{"formula": "HgZn2S3", "sg": "Cmc2_1", "xc": "r2SCAN+D4", "formation energy per atom [eV/atom]": -0.76}
{"formula": "Ga6PAs4Sb", "sg": "Pm", "case": "neutral Sb-on-As antisite (Sb_As) (site 4 of 4), 24-atom cell", "xc": "DFT (r2SCAN)", "average nearest-neighbor outward relaxation at the defect site [Å]": 0.112, "maximum displacement of a host atom from its unrelaxed position [Å]": 0.141}